(2×1)-reconstructed Si(100) surface with one Si–NH₂ and one Si–H per dimer, all Si–NH₂ on the same side of the row, surface Si atom (bonded to 4 Si; 2.9 Å below the surface's top heavy atom; one of 8 alike); r²SCAN ΔSCF on r²SCAN+rVV10 geometries; Si 2p3/2 CEBE (vs. vacuum, calibrated to one measured line) 103.11 eV; binding energy offset of the silicon 2p3/2 photoemission peak from the substrate's own peak -0.14 eV; initial-state component of the Si 2p3/2 binding energy shift with respect to the substrate line -0.20 eV; final-state (screening) contribution to the Si 2p3/2 binding energy shift from the substrate line 0.06 eV